tetragonal MgVO2 in No. 141, Mo(V), 1 in every 8 substituted | LDA (remark: doubtful: the moment doesn't fit the electron count, so bands are partly filled on this k-mesh) | net spin moment of the cell 1.217 μB | largest spin moment on one atom 2.723 μB
α-HgS, Ir(Hg), 1 in every 12 substituted | r2SCAN+rVV10 | net spin moment of the cell 1 μB | largest spin moment on one atom 0.463 μB
tetragonal BaCoSi in No. 129, Va(Ba) (q = 0), supercell size: 24 atoms | PBEsol (remark: doubtful) | net spin moment of the cell 2.063 μB
orthorhombic perovskite YInO3, Hg(In), 1 in every 8 substituted | PBEsol | net spin moment of the cell 1 μB | largest spin moment on one atom 0.242 μB
cubic Rb2MnI6 in No. 225, Va(I) (q = 0), supercell size: 36 atoms | r2SCAN (remark: doubtful) | net spin moment of the cell 13 μB
NaAlP2Se6, Va(Al) (q = 0) in a sheet, supercell size: 40 atoms | r2SCAN+D4 | net spin moment of the cell 3 μB | largest spin moment on one atom 0.199 μB
trigonal Fe2Ni7 in No. 162, Va(Fe) (q = 0), supercell size: 27 atoms | r2SCAN (remark: doubtful) | net spin moment of the cell 29.75 μB
trigonal Rb2LiCoCl6 in No. 164, Va(Cl) (q = 0), supercell size: 30 atoms | r2SCAN+rVV10 | net spin moment of the cell 11 μB | largest spin moment on one atom 2.859 μB
orthorhombic Mg4Zn3O7 in No. 44, N(O) (site 4 of 7), 2.86% N doping | PBEsol | net spin moment of the cell 1 μB | largest spin moment on one atom 0.321 μB
trigonal RbLiPdF6 in No. 149, H(i) (q = 0), supercell size: 27 atoms | r2SCAN | net spin moment of the cell 1 μB | largest spin moment on one atom 0.641 μB
Sr2Cu2SSeF2 in P4mm, neutral Cu-on-Se antisite, 32-atom cell | WC (remark: doubtful) | net spin moment of the cell 1 μB
Rb2MgCdF6 in Fm-3m, neutral F vacancy, 30-atom cell | r2SCAN+D4 | net spin moment of the cell 1 μB | largest spin moment on one atom 0.174 μB
In2GaP2As in Cm, Pb substituting for In (next to 1 As and 3 P), 1 in 12 | HSE06 (remark: doubtful) | net spin moment of the cell 0.500 μB | largest spin moment on one atom 0.053 μB
cubic Ba2IrZnO6 in No. 225, S(O), 16.7% S doping | AM05+U (remark: not the ground state) | net spin moment of the cell 2.99 μB | largest spin moment on one atom 1.349 μB
HP2-SiS2 in No. 14, Fe(Si) (site 2 of 3), 1 in every 12 substituted | PBEsol | net spin moment of the cell 2 μB | largest spin moment on one atom 1.475 μB
YGaAl6N8 in P-42m, neutral Al vacancy (site 2 of 3), 32-atom cell | PBEsol+SOC | net spin moment of the cell 3 μB | largest spin moment on one atom 0.401 μB | largest orbital moment on one atom, in size 0.001 μB
monoclinic AlPS4 in No. 12, P(i) (q = 0), supercell size: 48 atoms | BLYP+D3 | net spin moment of the cell 1 μB | largest spin moment on one atom 0.433 μB
trigonal Ca2MgS3 in No. 164, Cl(S) (next to 6 Ca), 1 in every 12 substituted | HSE06 (remark: doubtful) | net spin moment of the cell 0.500 μB | largest spin moment on one atom 0.022 μB
monoclinic YCuSe2 in No. 14, Zr(Y), 1 in every 8 substituted | r2SCAN+D3(BJ) | net spin moment of the cell 1 μB | largest spin moment on one atom 0.542 μB
CdGeO3 perovskite, Ga(Ge), 1 in every 8 substituted | r2SCAN (remark: doubtful: the moment doesn't fit the electron count, so bands are partly filled on this k-mesh) | net spin moment of the cell 0.628 μB | largest spin moment on one atom 0.035 μB
CrCo3 in Pm-3m, Nb substituting for Cr, 1 in 8 | MS1 (remark: doubtful) | net spin moment of the cell 31.45 μB
CrSbSe in P213, neutral Sb vacancy, 24-atom cell | mBJ | net spin moment of the cell 25 μB | largest spin moment on one atom 3.318 μB
monoclinic Na4FeO3 in No. 9, Va(O) (q = 0) (site 1 of 3), supercell size: 32 atoms | optPBE-vdW (remark: doubtful: the moment doesn't fit the electron count, so bands are partly filled on this k-mesh) | net spin moment of the cell 14.5 μB | largest spin moment on one atom 3.311 μB
rhombohedral RbLi2InCl6 in No. 148, H(i) (q = 0), supercell size: 30 atoms | LDA | net spin moment of the cell 1 μB | largest spin moment on one atom 0.451 μB